Calculated properties

HfFeNi4 [R3m]; PBEsol; volume 12.1 Å³ per atom
Pd4Al [P213, no. 198]; EAM (force field); volume 15.4 Å³ per atom
Cs8AgAuBr6 [Immm]; r²SCAN; volume 49.5 Å³ per atom
Zr4Co3NiGe4 [I-42m, no. 121]; PBEsol; volume 15.3 Å³ per atom
NiBi3 [Pnma, no. 62]; PBEsol; volume 25.4 Å³ per atom
K2NaLi3Ni2O4 [C222, no. 21]; HSE06; volume 13.9 Å³ per atom
SrRuRhSi2 [I-4m2, no. 119]; PET-MAD-S 1.6 (machine-learned potential); volume 18.2 Å³ per atom
VCd3Ga3 [R-3m, no. 166]; PBEsol; volume 18.4 Å³ per atom